Simulation summary

Calculations on ordered Ga₀.₅Al₀.₅As (No. 156) with GFN1-xTB (tight binding) yield a bulk modulus B of 61 GPa.